Simulation summary

We ran r2SCAN+rVV10 on a 4-layer stack of WSe2 in AbA CaC BcB CbC stacking (sites lettered from the bottom, anions in capitals) and found that its spacing between the facing atomic planes of layers 1 and 2 (from the bottom) is 3.276 Å, its spacing between the facing atomic planes of layers 2 and 3 (from the bottom) is 3.271 Å and its spacing between the facing atomic planes of layers 3 and 4 (from the bottom) is 3.261 Å.